PBE predicts that the lanthanum vanadium carbide La6V23C (space group Fm-3m, cubic) has a formation energy per atom of 0.33 eV/atom.

r2SCAN predicts that the barium strontium titanium oxide BaSr2Ti3O9 (space group P4/mmm, tetragonal) (-0.8% biaxial strain in the (001) plane) has an out-of-plane strain normal to (001) of 0.533 %.

PET-MAD-S 1.6 (machine-learned potential) gives Ca3AsF3 (space group Pm-3m, cubic) an average volume per atom of 22.0 Å³/atom.

PBEsol+D3 predicts that ordered Mg0.25Zn0.75O (space group P3m1, trigonal) (-0.8% biaxial strain in the (0001) plane) has a direction-averaged hole mass mh (harmonic mean) of 0.683 m₀, an elastic strain energy of 1.200 meV per atom and a mean in-plane normal stress in the tension-positive convention of -1.892 GPa.